DFT results

Al₇BN₈ (Cm, monoclinic), point defect Cᵢ, an ordered alloy; HSE06; distance from the C atom to its nearest neighbour, N (charge +1) 1.25 Å